First-principles data

Compound	Case	Functional	Remark	Result
non-crystalline In–Ga–Zn oxide with [In]:[Ga]:[Zn] = 10:1:1	O atom (bonded to 3 In and 1 Zn; 3.52 Å from the defect) at an O vacancy (charge +2; the missing O was bonded to 3 In and 1 Zn; nearest metals Zn at 2.1 Å, In at 2.2 Å, In at 2.3 Å, In at 2.3 Å and Ga at 3.4 Å)	HSE06 on r2SCAN geometries	such values missed their lab check; a learned potential made the glass	electric quadrupole coupling constant C_Q of the O-17 nucleus 3.40 MHz
non-crystalline In–Ga–Zn oxide with [In]:[Ga]:[Zn] = 4:2:3	In atom (bonded to 6 O at 2.09 to 2.33 Å), defect-free, melt-quenched sample 3	r2SCAN with semicore states	such values missed their lab check, which had only other elements; a learned potential made the glass	nuclear quadrupole interaction constant C_Q(¹¹⁵In) 246 MHz
clean molybdenum (110) surface	ordered monolayer of the thiol C11H22S (R-SH → RS* + ½ H2, R = undec-10-enyl), grafting density 3.58 molecules/nm², 1 per simulation cell	rev-vdW-DF2	-	n(gauche) for the tail bonds 0 per cell; mean number of surface anchoring bonds 3 per molecule; average adsorbate–substrate bond length d(S–Mo) 2.47 Å
gas-phase EI fragmentation pathway Sn(NH₂)₂ + e⁻ → [Sn(NH₂)]⁺ + NH₂ + 2e⁻	-	r2SCAN-D4//ωB97X-D3(BJ)	not checked against measurements	thermodynamic threshold energy at 0 K 9.78 eV
H-terminated Si(100)-(2×1) (one H per dimer atom)	surface Si atom (bonded to H and 2 Si, and to Br of the adsorbate; level with the adsorbate-free surface's top heavy atom; one of 2 alike) beside reacted Br2 (split into 2 × Br (on Si)), surface coverage 0.85 nm⁻²	HSE06 ΔSCF on r2SCAN+rVV10 geometries	its lab check passed, but had no case like this; other products may be lower	Si 2p3/2 core-electron binding energy (CEBE) from the adsorbate-free substrate's vacuum level on a scale anchored to one measured line 104.88 eV; silicon 2p3/2 core-electron binding energy shift (ΔCEBE) from the same level in the substrate 0.96 eV
clean Si(001)-(2×1) surface with one C substituted just below the reaction site	reaction Si2H6(g) → Si2H5* + H* (dissociative adsorption) at the two atoms of one dimer (bare Si and bare Si), periodic surface cell, 2.36 nm²	transition-state theory on rev-vdW-DF2//r2SCAN+rVV10	r2SCAN+rVV10 missed its lab check on barriers	log k (base 10, s⁻¹) referenced to the adsorbed state, T = 800 °C 10.4; log k (base 10, s⁻¹) referenced to the adsorbed state, T = 1000 °C 10.6
hydroxylated α-cristobalite SiO₂(101) with 4.9 single silanols per nm²	reaction O-SiMe2(NMe2)* + H → O-SiMe2* + HNMe2 (ligand's removal by a hydrogen atom; following O-H* + SiMe2(NMe2)2 → O-SiMe2(NMe2)* + HNMe2; the grafted Si is bonded to one O of the surface), periodic surface cell, 1.63 nm²	r2SCAN+rVV10	the saddle covers only part of the step	Bader charge of the reacting Si atom at the transition state 3.10 e; Bader charge of the reacting N atom at the transition state -1.37 e; Bader charge of the reacting H atom at the transition state 0.00 e
w-Al₀.₆₇Sc₀.₃₃N with 12.5% Ge and 4.17% compensating vacancies on the cation sublattice	cell and ions relaxed to zero stress, single Al₂₄Sc₁₆Ge₆N₄₈ SQS cell	HSE06 hybrid DFT	this method missed its lab check	theoretical bandgap energy (counting any defect levels) 3.48 eV
isolated neutral F–Ta atom pair	zero of energy at infinitely separated atoms, lowest electronic state obtained	scalar-relativistic CCSD(T)	not checked against measurements; lacks spin-orbit coupling, which matters here	energy relative to the separated atoms at R = 0.8 Å 161.4 eV; energy relative to the separated atoms at R = 0.9 Å 93.41 eV; energy relative to the separated atoms at R = 1 Å 53.96 eV; energy relative to the separated atoms at R = 1.1 Å 30.13 eV; energy relative to the separated atoms at R = 1.2 Å 15.21 eV; energy relative to the separated atoms at R = 1.3 Å 5.854 eV
N on O's site in amorphous Ga-Zn oxide (Ga:Zn = 1:1)	at an O site originally bonded to Ga at 1.84 Å, Ga at 1.89 Å, Zn at 1.91 Å	HISS	a learned potential made the glass; not checked against measurements, and a related check on crystals missed; a single hole may be bound too weakly; one site in one model	correlation energy U 0.68 eV
H₂ on Ni/Si-terminated NiSi(111) in the presence of preadsorbed hydrogen (5.2 × 10¹⁴ atoms/cm²)	cell cross-section 1.16 nm^2	optB88-vdW//rev-vdW-DF2	the same calculation in rev-vdW-DF2 missed its lab check on clean surfaces; the search may have missed a lower arrangement of the layer	energy of adsorption (negative = exothermic) -0.02 eV
a-HfO₂ with an OH site density of 6.7 sites/nm²	reaction MoO2Cl2 → MoO2Cl* + Cl* at a full inhibitor layer of butanethiol (bound by BuSH + OH* → C4H9S* + H2O; 3.3 per nm²), less one molecule per cell,, supercell area 1.19 nm², p_gas = 10 Pa	transition-state theory on HSE06-D3(BJ)//r2SCAN+rVV10	not checked against measurements; from a constrained structure, not a true saddle; in the adsorbed product the ligand only bridges to the surface; one patch of a glass that a learned potential made; the product can fall back, so it assumes a further step that takes 1 s; with estimated vibrations	log10 of the site-normalized net reaction rate in s⁻¹ at 250 °C, with competing channels neglected -0.3; log10 of the site-normalized net reaction rate in s⁻¹ at 400 °C, with competing channels neglected -3.3; log10 of the site-normalized net reaction rate in s⁻¹ at 550 °C, with competing channels neglected -5.2
gaseous Bi	name: bismuth atom	ωB97M-V//ωB97X-D3(BJ)	not checked against measurements; an atom's spin-orbit lowering may be too small	adiabatic IP 7.22 eV
Ti(NH₃)Cl₄*-to-Ti(HCl)(NH₂)Cl₃* step over the N/Ti-terminated TiN(100) facet	-	rev-vdW-DF2	this method missed its lab check	ETS − EIS, with the adsorbed reactant as initial state 1.49 eV
Cu2O(100) with 5.6 bridging OH per nm² (a model of copper's native oxide)	reaction C4H9S* + H2O → BuSH + OH* at a full inhibitor layer of butanethiol (bound by BuSH + OH* → C4H9S* + H2O; 5.6 per nm²), 1.43 nm² cell, gas at 10 Pa	transition-state theory on HSE06-D3(BJ)//r2SCAN+rVV10	r2SCAN+rVV10 missed its lab check on layers' densities and losses	log10 of the site-normalized net reaction rate in s⁻¹ at 150 °C, with competing channels neglected -23.8; log10 of the site-normalized net reaction rate in s⁻¹ at 250 °C, with competing channels neglected -19.1; log10 of the site-normalized net reaction rate in s⁻¹ at 350 °C, with competing channels neglected -15.8; log10 of the site-normalized net reaction rate in s⁻¹ at 450 °C, with competing channels neglected -13.4
a-InGaZnO₄ model prepared by cooling at 270 K/ps	In atom (with a share of the trapped electrons; neighbours O at 2.15, 2.20, 2.20, 2.21 and 2.56 Å; nearest metal In at 2.80 Å; 4.25 Å from the defect) at interstitial H (charge -1; as a hydroxyl; nearest metals Ga at 2.3 Å, Ga at 2.8 Å, In at 3.3 Å, In at 3.3 Å and In at 3.6 Å)	r2SCAN ΔSCF	not checked against measurements; a learned potential made the glass; metals trap two of the electrons, and in HSE06 such forms are almost never as stable as charge +1; without the cell's charged background, about 0.2 eV higher per unit of positive charge	ΔEB(In 3d) with respect to the pristine-film In average -0.33 eV